Simulation summary

Hf1 In2 O7 Si1 (Cm) was studied in DFT-r2SCAN (remark: doubtful: the cell and its end members may not have kept one structure), where its E_mix (ref. In2Hf2O7 and In2Si2O7, both C2/m) equals 4.512 meV atom⁻¹.